First-principles data

PBEsol on r2SCAN+rVV10 geometries gives Ruddlesden-Popper-type Ba4Hf3O10 (fully relaxed, space group I4/mmm, axes of the ideal Ruddlesden-Popper cell with a ≤ b) (remark: this method missed its lab check) a high-frequency dielectric constant along a of 4.58, an electronic dielectric constant ε_∞ along b of 4.58 and an optical dielectric constant along the c axis of 4.61.

r2SCAN meta-GGA gives an In atom (neighbours O at 2.08, 2.10, 2.11 and 2.38 Å; nearest metal Ga at 3.04 Å; 1.92 Å from the defect) at an O vacancy (charge +1; the missing O was bonded to 1 In and 1 Ga; nearest metals Ga at 1.9 Å, In at 1.9 Å, In at 3.2 Å, Zn at 3.5 Å and Zn at 3.9 Å) in amorphous InGaZnO4 with a low mass density of 4.75 g cm⁻³ (remark: not checked against measurements; a learned potential made the glass; this method's Ga and In couplings were 30 to 70% too small in two measured radicals; the isotropic part lacks core polarization; this form is never the stable one in HSE06) a ¹¹⁵In isotropic hyperfine coupling constant of 1480 MHz, a principal ¹¹⁵In hyperfine coupling constant of least magnitude of 1407 MHz, a ¹¹⁵In HFCC (intermediate-magnitude principal component) of 1411 MHz and a principal ¹¹⁵In hyperfine coupling constant of greatest magnitude of 1623 MHz.